DFT results

compound & space group & case & functional & remark & defect formation enthalpy ΔH$_f$ [eV] \\
\hline
Ti$_3$Au$_4$ & I4/mmm, #139 & neutral gold vacancy (14-fold site), Au-rich limit, 35-atom supercell & MACE-MPA-0 (machine-learned potential) & - & 1.67 \\
K$_3$Cu$_3$P$_2$ & R-3m, #166 & neutral potassium vacancy (14-fold site), relative to the pure elements, supercell of 32 atoms & DFT-r2SCAN & - & 1.78 \\
GeSi7 & C2/m & neutral Si vacancy (site 4 of 7), 48-atom cell, Ge-rich & DFT-HSE06 & doubtful: it includes the strain energy of another functional's geometry & 4.37 \\
Sc$_4$TiAs$_5$ & I4/m, #87 & neutral arsenic vacancy (next to 5 Sc and 1 Ti), relative to the pure elements, supercell of 40 atoms & N12 & doubtful: it includes the strain energy of another functional's geometry & 2.89 \\
Ca$_3$SiO$_5$ & P6$_3$mc, #186 & neutral silicon vacancy, relative to the pure elements, supercell of 36 atoms & DFT-HSE06 & - & 15.05 \\
Fe$_{13}$Co$_3$ & P4/mmm, #123 & neutral iron antisite on the cobalt site (site 1 of 3), Co-rich limit, 32-atom supercell & DFT-PBEsol & - & 0.14 \\
Ag$_3$Al & C2/c, #15 & neutral silver vacancy (next to 9 Ag and 3 Al), Ag-rich limit, 32-atom supercell & DFT (LDA) & doubtful: it includes the strain energy of another functional's geometry & 1.05 \\
KH3O2 & P21/c & neutral O vacancy (3-fold site), 24-atom cell, from the pure elements & LAK & doubtful: it includes the strain energy of another functional's geometry & 4.04 \\